Computed values

When B2 RuAl is calculated with PBEsol, the density of states within about 0.4 eV of the Fermi energy is 0.769 states/eV per atom.